Simulation summary

We ran RPBE ΔSCF on r²SCAN+rVV10 geometries on a surface Rh atom (bonded to H and 9 Rh; level with the adsorbate-free surface's top heavy atom; one of 2 alike) beside reacted SiH2 (split into SiH (on Rh) and H (on Rh)) on bare (111)-oriented rhodium surface (areal coverage of 1.01 per square nanometer) (remark: its lab check passed, but had no case like this; other products may be lower) and found that its core-level Rh 3d5/2 binding energy (from the Fermi level, calibrated to one measured line) is 306.80 eV and its core-level Rh 3d5/2 binding-energy shift (relative to the substrate's own line) is -0.42 eV.